formula	symmetry	system	functional	remark	result
AlB3N4	P-43m	+3% [111] uniaxial strain, lateral dimensions fixed	HSE	-	calculated smallest direct gap 4.944 eV
SnSi7C8	P-4m2	-	WC	-	calculated smallest direct gap 0.977 eV
B19 WIr	-	-	GGA-PBEsol	-	density of states within about 0.2 eV of the Fermi level 0.611 states/eV per atom; mean Fermi velocity 5.543 10⁵ m/s; Drude plasma energy (mean over directions) 6.715 eV; resistivity times mean free path, ρλ (mean over directions) 7.298 10⁻¹⁶ Ω m²
PbSiS4	I-4	-	DFT-LDA	-	calculated smallest direct gap 1.052 eV
zincblende AlP	F-43m	+2% [110] uniaxial strain, lateral dimensions fixed	r²SCAN	-	energy relative to the unstrained cell 4.227 meV/atom; uniaxial stress, positive in tension 3.271 GPa
Sn2HfSiO6	R3	-3% biaxial strain parallel to (0001), zero out-of-plane strain	rVV10	-	lowest optical phonon at the zone centre (negative if imaginary) 112.7 cm⁻¹
YZrPSe	R3m	-	PET-MAD-S 1.6 (machine-learned potential)	-	elastic constant C44 70.52 GPa; Poisson's ratio (Hill average) 0.244; longitudinal speed of sound in a polycrystal 5.453 km/s; transverse speed of sound in a polycrystal 3.174 km/s; elastic Debye temperature 377.0 K
Hg-Pt-Sn compound Hg3PtSn8	Pm-3m	-	HSE	without LO-TO splitting	top optical phonon 130 cm-1
monoclinic RbCN	-	-	GGA-PBEsol	-	transverse speed of sound in a polycrystal 0.951 km/s; elastic Debye temperature 108.1 K
CdMgZnSSe2	Cc	-	DD-r2SCANH	-	calculated band gap 3.3 eV
potassium thallium lead chloride KTlPb2Cl6	R3	(10-10) biaxial strain, ε = +3%	GGA-PBEsol	-	energy relative to the unstrained cell 3.679 meV/atom; mean in-plane stress, positive in tension 0.617 GPa
Sc6Bi2PS3	C2/m	-	PET-OMAD-S (machine-learned potential)	-	lowest optical phonon at the zone centre (negative if imaginary) 71.09 cm⁻¹
Mg2CdHgZn2Te6	P2	+1.2% biaxial strain in the (001) plane	r2SCAN-L	-	calculated smallest direct gap 0.858 eV
Pb3SiGe4	Amm2	-	HSE	-	elastic Debye temperature 218.2 K
Cd2AlAsN4	Pmn21	-	GGA-PBEsol	-	bulk modulus 154 GPa
Rh-Al compound RhAl	P4/mmm	-	DFT-LDA	-	density of states within about 0.4 eV of the Fermi level 0.351 states/eV per atom; highest zone-centre vibration of the computed cell 341.4 cm⁻¹